DFT results

We ran GGA-PBE on Ga2 O5 Ti1 (C2/c) (uniaxial strain ∥ [010]: +1.6%) and found that its energy relative to the unstrained cell is 1.707 meV/atom and its uniaxial stress, positive in tension is 3.401 GPa.

We ran SevenNet-l3i5 (machine-learned potential) on Au2 O4 Sn1 Sr1 (P-3m1) (biaxially strained by +3.6% in the (10-10) plane, cell otherwise fixed) and found that its energy relative to the unstrained cell is 27.07 meV/atom and its mean in-plane stress, positive in tension is 6.140 GPa.

We ran PET-OMat-S (machine-learned potential) on La1 Nb1 O8 Si2 (I-4m2) (biaxially strained by +2.25% in the (001) plane, cell otherwise fixed) and found that its energy relative to the unstrained cell is 12.14 meV/atom and its mean in-plane stress, positive in tension is 6.577 GPa.

We ran GFN1-xTB (tight binding) on Al2 As3 In1 (P3m1) (biaxially strained by -3% in the (0001) plane, cell otherwise fixed) and found that its energy relative to the unstrained cell is 19.58 meV/atom and its mean in-plane stress, positive in tension is -4.924 GPa.

When beta-germanium tetrabromide (biaxially strained by +4.5% in the (001) plane, cell otherwise fixed) is calculated with CHGNet 0.3.0+D3(BJ) (machine-learned potential), the energy relative to the unstrained cell is 6.132 meV/atom and the mean in-plane stress, positive in tension is 0.507 GPa.

When ordered CuIn0.75Al0.25O2 (C2/m) ((001) plane strained biaxially by +0.75%) is calculated with GGA-PBEsol, the energy relative to the unstrained cell is 1.000 meV/atom and the mean in-plane stress, positive in tension is 1.869 GPa.

We ran PBE+D3 on Au3 Cu1 Sn4 (P-3m1) ((0001) plane strained biaxially by -1%) (remark: doubtful: it includes the strain energy of another functional's geometry) and found that its energy relative to the unstrained cell is -4.039 meV/atom.

We ran PET-OMat-S (machine-learned potential) on N5 Nb4 V1 (P-6m2) ((0001) plane strained biaxially by -1%) and found that its energy relative to the unstrained cell is 4.614 meV/atom and its mean in-plane stress, positive in tension is -7.056 GPa.

When NbP (niobium phosphide) (I41md) (biaxially strained by -2.4% in the (100) plane, cell otherwise fixed) is calculated with DFT-LDA, the energy relative to the unstrained cell is 27.17 meV/atom and the mean in-plane stress, positive in tension is -12.43 GPa.

We ran SevenNet-l3i5 (machine-learned potential) on Al2 Ta1 Ti1 (P3m1) ((0001) plane strained biaxially by -1.2%) and found that its energy relative to the unstrained cell is 1.640 meV/atom and its mean in-plane stress, positive in tension is -1.307 GPa.

We ran PBE+D3 on ordered In0.75Ga0.25Sb0.25As0.75 (Pm) ((001) plane strained biaxially by -1.5%) and found that its energy relative to the unstrained cell is 4.106 meV/atom and its mean in-plane stress, positive in tension is -1.528 GPa.

When C1 Mn3 Sn1 (Pm-3m) ((111) plane strained biaxially by +2.4%) is calculated with GGA-PBEsol (remark: doubtful), the energy relative to the unstrained cell is 15.74 meV/atom.